DFT results

DFT-HSE06 run on Se2O in C2 finished: onset energy of strong light absorption (abs. coeff. 10/μm) = 2.600 eV, optical reflectance for 589 nm light = 32.97 %, extinction coefficient at 589 nm = 0.000, refractive index n (λ = 193 nm) = 1.526, extinction coefficient at 193 nm = 2.286
DFT-r2SCAN run on ordered ScTa0.5Nb0.5O4 in P2 finished: onset energy of strong light absorption (abs. coeff. 10/μm) = 4.288 eV, optical reflectance for 589 nm light = 15.81 %, refractive index n (λ = 589 nm) = 2.321, extinction coefficient at 589 nm = 0.000, refractive index n (λ = 193 nm) = 2.334, extinction coefficient at 193 nm = 1.558
DFT-r2SCAN run on beta-Zn2V2O7 finished: onset energy of strong light absorption (abs. coeff. 10/μm) = 2.619 eV, refractive index n (λ = 589 nm) = 2.650, extinction coefficient at 589 nm = 0.000, refractive index n (λ = 193 nm) = 1.971
DFT-PBEsol run on In3GaAl2As2Sb4 in P1 finished: onset energy of strong light absorption (abs. coeff. 10/μm) = 1.430 eV, optical reflectance for 589 nm light = 43.66 %, refractive index n (λ = 589 nm) = 4.115, extinction coefficient at 589 nm = 1.746, refractive index n (λ = 193 nm) = 0.755, extinction coefficient at 193 nm = 2.165
evGW0@PBEsol run on B1 KBr finished: onset energy of strong light absorption (abs. coeff. 10/μm) = 7.530 eV, optical reflectance for 589 nm light = 4.677 %, refractive index n (λ = 589 nm) = 1.552, extinction coefficient at 589 nm = 0.000, refractive index n (λ = 193 nm) = 1.763, extinction coefficient at 193 nm = 0.000; vs lab value: refractive index = 1.53
DFT-PBEsol run on YMoN3 in C2/c finished: onset energy of strong light absorption (abs. coeff. 10/μm) = 2.355 eV, optical reflectance for 589 nm light = 33.36 %, refractive index n (λ = 589 nm) = 3.734, extinction coefficient at 589 nm = 0.020, refractive index n (λ = 193 nm) = 2.114, extinction coefficient at 193 nm = 1.781
DFT-HSE06 run on Ba3SiS2O3 in R3m finished: onset energy of strong light absorption (abs. coeff. 10/μm) = 4.513 eV, optical reflectance for 589 nm light = 10.28 %, refractive index n (λ = 589 nm) = 1.944, extinction coefficient at 589 nm = 0.000, refractive index n (λ = 193 nm) = 2.204, extinction coefficient at 193 nm = 0.638
DFT-r2SCAN run on pyrochlore Lu2Ti2O7 finished: onset energy of strong light absorption (abs. coeff. 10/μm) = 3.469 eV, optical reflectance for 589 nm light = 17.89 %, refractive index n (λ = 589 nm) = 2.466, extinction coefficient at 589 nm = 0.000, refractive index n (λ = 193 nm) = 2.746
r²SCAN+D3(BJ) run on Zn2SbPI2 in Pm finished: onset energy of strong light absorption (abs. coeff. 10/μm) = 2.419 eV, optical reflectance for 589 nm light = 25.81 %, refractive index n (λ = 589 nm) = 3.047, extinction coefficient at 589 nm = 0.223, refractive index n (λ = 193 nm) = 1.358, extinction coefficient at 193 nm = 1.835
DFT-r2SCAN run on ordered CuGa0.5Al0.5S2 in Fmm2 finished: onset energy of strong light absorption (abs. coeff. 10/μm) = 2.929 eV, optical reflectance for 589 nm light = 23.37 %, refractive index n (λ = 589 nm) = 2.866, extinction coefficient at 589 nm = 0.125, refractive index n (λ = 193 nm) = 2.430, extinction coefficient at 193 nm = 1.620
DSH run on Ag2AuVTe4 in P-42m finished: onset energy of strong light absorption (abs. coeff. 10/μm) = 2.513 eV, optical reflectance for 589 nm light = 28.86 %, refractive index n (λ = 589 nm) = 3.322, extinction coefficient at 589 nm = 0.005, refractive index n (λ = 193 nm) = 2.030, extinction coefficient at 193 nm = 1.136
DFT-PBEsol run on SnPb5S3Te3 in Cm finished: onset energy of strong light absorption (abs. coeff. 10/μm) = 1.066 eV, optical reflectance for 589 nm light = 61.52 %, refractive index n (λ = 589 nm) = 5.356, extinction coefficient at 589 nm = 3.908, refractive index n (λ = 193 nm) = 1.086, extinction coefficient at 193 nm = 1.688
DFT-PBEsol run on Li2GeS3 in Imm2 finished: onset energy of strong light absorption (abs. coeff. 10/μm) = 3.324 eV, optical reflectance for 589 nm light = 19.69 %, refractive index n (λ = 589 nm) = 2.590, extinction coefficient at 589 nm = 0.114, refractive index n (λ = 193 nm) = 2.307, extinction coefficient at 193 nm = 1.714
DFT-r2SCAN run on WTeO6 in R-3 finished: onset energy of strong light absorption (abs. coeff. 10/μm) = 3.244 eV, optical reflectance for 589 nm light = 18.97 %, refractive index n (λ = 589 nm) = 2.543, extinction coefficient at 589 nm = 0.000, refractive index n (λ = 193 nm) = 1.283, extinction coefficient at 193 nm = 1.259
DFT-PBEsol run on Ta2NbVO10 in P-4m2 finished: onset energy of strong light absorption (abs. coeff. 10/μm) = 3.004 eV, optical reflectance for 589 nm light = 20.29 %, refractive index n (λ = 589 nm) = 2.639, extinction coefficient at 589 nm = 0.005, refractive index n (λ = 193 nm) = 1.649, extinction coefficient at 193 nm = 1.482
r²SCAN+D3(BJ) run on MoSSe in Pnnm finished: onset energy of strong light absorption (abs. coeff. 10/μm) = 1.780 eV, optical reflectance for 589 nm light = 41.20 %, refractive index n (λ = 589 nm) = 4.536, extinction coefficient at 589 nm = 0.458, refractive index n (λ = 193 nm) = 1.524, extinction coefficient at 193 nm = 2.387
TPSS run on LaScVAsO8 in I-4m2 finished: onset energy of strong light absorption (abs. coeff. 10/μm) = 3.672 eV, optical reflectance for 589 nm light = 14.64 %, refractive index n (λ = 589 nm) = 2.240, extinction coefficient at 589 nm = 0.000, refractive index n (λ = 193 nm) = 2.180, extinction coefficient at 193 nm = 1.299
r²SCAN+rVV10 run on ordered W0.5Mo0.5STe in Pm finished: onset energy of strong light absorption (abs. coeff. 10/μm) = 1.592 eV, optical reflectance for 589 nm light = 41.97 %, refractive index n (λ = 589 nm) = 4.357, extinction coefficient at 589 nm = 1.156, refractive index n (λ = 193 nm) = 1.610, extinction coefficient at 193 nm = 2.165
DFT-PBEsol run on ZrO2 in Pnma finished: onset energy of strong light absorption (abs. coeff. 10/μm) = 4.737 eV, optical reflectance for 589 nm light = 13.76 %, extinction coefficient at 589 nm = 0.000, refractive index n (λ = 193 nm) = 2.127, extinction coefficient at 193 nm = 1.214; vs lab value: ZrO2 (phase not stated): refractive index = 2.1 (at 633 nm)
HSE12 run on ordered PbSe0.375Te0.25S0.375 in P2/m finished: onset energy of strong light absorption (abs. coeff. 10/μm) = 1.835 eV, optical reflectance for 589 nm light = 47.45 %, refractive index n (λ = 589 nm) = 5.267, extinction coefficient at 589 nm = 0.901, refractive index n (λ = 193 nm) = 0.780, extinction coefficient at 193 nm = 1.588
DFT-HSE06 run on Ca2MgTe3 in Immm finished: onset energy of strong light absorption (abs. coeff. 10/μm) = 3.576 eV, optical reflectance for 589 nm light = 21.11 %, refractive index n (λ = 589 nm) = 2.700, extinction coefficient at 589 nm = 0.000, refractive index n (λ = 193 nm) = 2.008, extinction coefficient at 193 nm = 2.445
DFT-r2SCAN run on SnSSe in Pmc2_1 finished: onset energy of strong light absorption (abs. coeff. 10/μm) = 2.276 eV, optical reflectance for 589 nm light = 30.50 %, refractive index n (λ = 589 nm) = 3.437, extinction coefficient at 589 nm = 0.306, refractive index n (λ = 193 nm) = 2.212, extinction coefficient at 193 nm = 2.512
M06-SX run on ordered MgTe0.25Se0.75 in Pm-3m finished: onset energy of strong light absorption (abs. coeff. 10/μm) = 4.277 eV, optical reflectance for 589 nm light = 19.31 %, refractive index n (λ = 589 nm) = 2.568, extinction coefficient at 589 nm = 0.000, refractive index n (λ = 193 nm) = 2.438, extinction coefficient at 193 nm = 2.585
PBEsol+D3 run on ZnCd4Se5 in I-4 finished: onset energy of strong light absorption (abs. coeff. 10/μm) = 2.243 eV, optical reflectance for 589 nm light = 25.59 %, refractive index n (λ = 589 nm) = 2.984, extinction coefficient at 589 nm = 0.411, refractive index n (λ = 193 nm) = 2.061, extinction coefficient at 193 nm = 1.601